Simulation summary

r²SCAN ΔSCF on r²SCAN+rVV10 geometries gives a surface Ni atom (bonded to 6 Al and 4 Ni, and to Ga of the adsorbate; 0.2 Å below the adsorbate-free surface's top heavy atom) beside intact adsorbed GaEt3 on NiAl(110) (clean surface) (surface concentration Γ = 1.08 nm⁻²) (remark: its lab check passed, but had no case like this; at best metastable, as a reacted form is lower) a binding energy of the Ni 2p3/2 photoemission line (zero at the Fermi level, calibrated using one measured line) of 852.88 eV, a Ni 2p3/2 chemical shift referenced to the substrate's own Ni 2p3/2 line of 0.01 eV, a Ni 2p3/2 XPS shift due to initial-state effects, measured from the substrate's own peak of -0.01 eV and a Ni 2p3/2 XPS shift due to final-state effects, measured from the substrate's own peak of 0.02 eV.

PBEsol ΔSCF on r²SCAN+rVV10 geometries gives a surface Ni atom (bonded to H and 4 Si, and to Si of the adsorbate; 0.1 Å above the adsorbate-free surface's top heavy atom) beside reacted SiH3 (split into SiH2 (on Ni and Si) and H (on Si)) on NiSi(010) (clean surface, Pnma indexing, b = shortest axis) (surface concentration Γ = 0.89 nm⁻²) (remark: its lab check passed, but had no case like this; the thin slab distorts; the surface is metastable, as it has a lower form; its calibration, in a metal, may not carry over; other products may be lower) a binding energy of the Ni 2p3/2 photoemission line (zero at the Fermi level, calibrated using one measured line) of 853.00 eV.